Within ωB97X-D3(BJ), gaseous W(CO)5(PH3) (name: pentacarbonyl(phosphine)tungsten) is found to have a ZPE correction of 1.898 eV. Within ωB97M-V/SMD//B3LYP-D4, Si–Si hydrolysis of Si(OH)$_3$-SiH$_3$ (silicon cluster model, aqueous, HF-assisted) (3 further explicit waters, etchant at 1 mol/L, associative path) (remark: this method missed its lab check) is found to have a gas-phase electronic contribution to the activation free energy at 25 °C of 55.3 kJ mol⁻¹, an implicit solvation term in ΔG‡ (25 °C) of -9.0 kJ mol⁻¹, a zero-point energy contribution to the Gibbs free energy of activation at 25 °C of 4.2 kJ mol⁻¹, a thermal enthalpy term ΔH‡_therm of the Gibbs energy of activation at 25 °C of -3.0 kJ mol⁻¹ and a −TΔ‡S (25 °C) of 57.8 kJ mol⁻¹. Within r2SCAN-D4//ωB97X-D3(BJ), gaseous RuO2H2 (name: dihydridodioxoruthenium) (remark: not checked against measurements; the double hybrid and the other functionals disagree) is found to have a VIE of 10.83 eV. Within rev-vdW-DF2, atomic Al adsorbed on Al-terminated θ-CuAl2(001) precovered with 8.2 N per nm² (1.46 nm² cell) (remark: the surface itself rearranges; the layer rearranges into a higher form than its reference, and a lower one may exist; an adsorbed atom has sunk below the surface; the search may have missed a lower arrangement of the layer; may include a further rebuilding of the surface) is found to have a shortest Al-Al bond length at the adsorbate/surface interface of 2.49 angstrom and a minimum adsorbate–surface Al–Cu distance of 2.64 angstrom. a bilayer of WSSe (S-W-Se from the bottom) on MoSe2 in AbA CbC stacking (sites lettered from the bottom, anions in capitals, strained to a common lattice) was studied in rev-vdW-DF2 (remark: not checked against measurements), where its theoretical electronic band gap equals 1.10 eV. Within a collision-limit estimate on ωB97M-V//PBE0-D3(BJ), the gas-phase reaction LiMe → Li + Me (remark: not checked against measurements) is found to have an upper bound on log10(k∞/s⁻¹) at 200 °C of -7.4, an upper bound on log10(k∞/s⁻¹) at 300 °C of -3.4 and an upper bound on log10(k∞/s⁻¹) at 400 °C of -0.5. Within r2SCAN + defect scattering theory, interstitial Ru in Ru2Si (space group Pnma) (having pushed one Si off its site) (remark: not checked against measurements; less reliable, as a host atom has left its site; may depend on the cell's size) is found to have a Δρ$_0$,avg/c in the dilute limit of 112 μΩ cm per at.%, a residual resistivity increase per at.% of defects along [100], dilute limit of 147 μΩ cm per at.%, a b-axis residual resistivity per atomic percent in the dilute limit of 65.5 μΩ cm per at.% and a residual resistivity increase per at.% of defects along [001], dilute limit of 124 μΩ cm per at.%. Within r2SCAN+rVV10, the band of the Si-C stretch of CH3 bonded to Si (mixed with the skeletal bend at Si bonded to C, two N and O; one mode per cell) at the reacting site after the step O-H* + SiMe2(NMe2)2 → O-SiMe(NMe2)2* + CH4 on SiO$_2$ (amorphous, surface OH: 4.1 nm⁻²) (1.5 nm² cell) (remark: one small patch, and a learned potential made the glass; the product may have lower forms) is found to have an average bond length for the stretching mode of 1.850 angstrom, a Cartesian force constant of the bonded pair projected onto the bond axis of 15.9 eV/Å² and a share of the assigned vibration in the band of 52 %. MgNi2Sn (space group Fm-3m) (averaged over orientations, single crystal with fully diffuse surfaces) was studied in PBEsol + a Boltzmann size-effect model (remark: not checked against measurements; its bulk resistivity comes from a calculation that missed its lab check), where its electrical resistivity at T = 295 K for a square cross-section interconnect line with 5 nm width equals 25.4 μΩ-cm, its electrical resistivity at T = 295 K for a square cross-section interconnect line with 10 nm width equals 17.0 μΩ-cm, its electrical resistivity at T = 295 K for a square cross-section interconnect line with 20 nm width equals 12.6 μΩ-cm and its electrical resistivity at T = 295 K for a square cross-section interconnect line with 50 nm width equals 9.87 μΩ-cm. one Pt atom on free-standing graphene with a single C vacancy under 6% biaxial tensile strain was studied in RPBE on r2SCAN+rVV10 geometries (remark: not checked against measurements; leaving the opening costs more), where its through-sheet diffusion barrier from where the atom lands equals 1.13 eV. Within ωB97M-V//ωB97X-D3(BJ), gaseous C10H15 (SMILES [CH2]C1=C(C)C(C)C(C)=C1C) (remark: not checked against measurements) is found to have an electron affinity (adiabatic) of 0.46 eV. Within DFT-r2SCAN, an O atom (bonded to 1 In, 1 Ga and 2 Zn; 3.98 Å from the defect) at interstitial H (charge -1; as a hydroxyl; nearest metals Zn at 2.4 Å, Zn at 2.5 Å, Zn at 2.6 Å, In at 2.8 Å and Zn at 3.1 Å) in non-crystalline In–Ga–Zn oxide with [In]:[Ga]:[Zn] = 1:1:2 (remark: not checked against measurements; a learned potential made the glass; it may ionize in a larger cell; metals trap two of the electrons, and in HSE06 such forms are almost never as stable as charge +1; without the cell's charged background, about 0.2 eV higher per unit of positive charge; with the core hole its sign may differ) is found to have an initial-state O 1s core-level binding energy shift relative to the O average in the defect-free film of 0.48 eV and an initial-state contribution to the O 1s binding energy shift, referenced to the same atom with no defect present of -0.19 eV. a Ga vacancy with added 3 H near the interface of amorphous Al$_2$O$_3$ on amorphous InGaZnO$_4$ (0.4 Å into the amorphous InGaZnO4 from interface 1) was studied in DFT-HSE06 (remark: one site in one model; the defect moves or rebonds away from this site; includes a wider rearrangement of the stack; not checked against measurements), where its E$_B$ (bound if positive) relative to 3 separate interstitial H atoms at 4.7 Å in a-InGaZnO$_4$, for E$_F$ = E$_{VBM}$(a-InGaZnO$_4$) equals -2.24 eV. CO on GaN(0001) with the top Ga atoms 75% OH- and 25% H$_2$O-covered (coverage 0.95 per nm², reacted: CHO2 (with OH from the surface, on Ga)) was studied in HSE06-D3//r2SCAN+rVV10 (remark: not checked against measurements; the slab has an unscreened polarization field; the surface is metastable, as it has a lower form; other products may be lower), where its reactive adsorption energy from the gas (negative if exothermic) equals -1.06 eV. Within DFT-r2SCAN, an interstitial H atom at the Σ5 (210)[001] symmetric tilt boundary of L1₂ Al$_3$Sc (one solute atom per 1.12 nm²) (remark: not checked against measurements) is found to have a change in ideal work of separation per segregant atom, Rice-Wang thermodynamic model, segregant at its most favourable site on either fracture surface (negative if embrittling) of -0.66 eV, a solute-induced change in work of separation, with the solute at its most stable site on either fracture surface of -0.09 J/m2 and a FS segregation energy of the solute from an interstitial site in bulk Al$_3$Sc, minimum-energy site on either fracture surface (negative = bound) of -1.13 eV. an extra Cl atom in amorphous Ta4N5 (mean over cells, without zero-point energy) was studied in RPBE on rescaled r2SCAN geometries (remark: not checked against measurements; a most stable site has a host atom moved to another place, and a lower one may have been missed; the glass itself settled at a site, which makes this unsure; a learned potential made the glass), where its ΔE$_{sol}$ per atom from Cl$_2$(g) at the lowest-energy site equals -0.01 eV. gaseous SnCl(OH)2 (name: chlorodihydroxotin) was studied in ωB97X-D3(BJ), where its ZPE correction equals 0.734 eV, its min. harmonic vib. freq. equals 81 cm⁻¹ and its ω$_{max}$ (harmonic) equals 3878 cm⁻¹. Within DD-r2SCAN, a $\mathrm{O_{i}}$ center in monoclinic HfO$_2$ (net spin 0 μB at charge 0 and 1 μB at charge -1) (remark: a lower electronic state was found; one charge is never the lowest (negative U); such values missed their lab check) is found to have a lattice relaxation energy in charge state 0, starting from the relaxed structure of charge state -1 of 3.04 eV. gas-phase negative ion formation via e⁻ + SiFClBr$_2$ → SiClBr$_2$⁻ + F was studied in CCSD(T)//ωB97X-D3(BJ) (remark: not checked against measurements), where its thermodynamic threshold (T = 0 K) equals 3.46 eV. Within RPBE ΔSCF on r2SCAN+rVV10 geometries, a C atom (in C2H5; bonded to 3 H and C) of reacted ZnEt2 (split into C2H5Zn (on Al) and C2H5 (on Al)) on bare Al(111) (coverage 0.91 per nm²) (remark: its lab check passed, but had no case like this; other products may be lower) is found to have a C 1s BE (vs. E$_F$, one-point calibration to experiment) of 284.41 eV. The reaction MoCl5 → MoCl4* + Cl* at a full inhibitor layer of bis(dimethylamino)dimethylsilane (bound by SiMe2(NMe2)2 + H* → SiC4H12N* + C2H7N; 2.0 per nm²), less one molecule per cell, on amorphous TiO2 with 4.1 OH per nm² (1.46 nm² cell, gas at 10 Pa) was studied in transition-state theory on HSE06-D3(BJ)//r2SCAN+rVV10 (remark: not checked against measurements; from a constrained structure, not a true saddle; one patch of a glass that a learned potential made; with estimated vibrations), where its log10 of the forward rate constant from the adsorbed state (s⁻¹) at 400 °C equals 9.6. AlMe2Cl adsorbed on bare amorphous InGaZnO4 (coverage 0.86 per nm², intact) was studied in rev-vdW-DF2//r2SCAN+rVV10 (remark: not checked against measurements; one small patch, and a learned potential made the glass; at best metastable, as a reacted form is lower in r2SCAN+rVV10), where its E$_{ad}$ with ½ E([AlMe2Cl]2) as the gas-phase reference equals -2.02 eV. Ca3Pd (space group Pnma) (r2SCAN structure, axes c < a < b) was studied in r2SCAN with spin–orbit coupling + Boltzmann transport with a constant mean free path (remark: not checked against measurements), where its transverse orbital magnetoresistance Δρ/ρ at Bλ = 100 T nm (averaged over three axes) equals 6.3 %, its transverse orbital magnetoresistance Δρ/ρ at Bλ = 1000 T nm (averaged over three axes) equals 130 %, its orbital LMR at B × MFP = 100 T nm (mean of three axes) equals 2.9 % and its orbital LMR at B × MFP = 1000 T nm (mean of three axes) equals 37 %. the gas-phase reaction GaH2F → GaH + HF was studied in PBE0-D3(BJ) (remark: not checked against measurements), where its one-step enthalpy of the transition state relative to the reactants at 298 K equals 221.0 kJ mol⁻¹ and its activation entropy ΔS‡ at T = 298 K and p = 1 bar for a single step equals 8 J/(mol K).